We ran optB86b-vdW on SrIn5 [P6/mmm] and found that its calculated bandgap is 0.00 eV.
When NiCoGe4 [Cmmm] is calculated with r²SCAN, the electronic density of states near the Fermi level (within about 0.4 eV) is 0.356 states/eV per atom and the maximum zone-centre vibrational frequency of the computational cell is 314.3 cm-1.
We ran LDA on ordered BCl1.5I1.5 [Pm] and found that its enthalpy of formation is -0.73 eV/atom.
We ran HSE on ordered Mg0.5Zn0.5Te [P-4m2] (-0.75% biaxial strain parallel to (001)) and found that its calculated minimum direct band gap is 2.623 eV.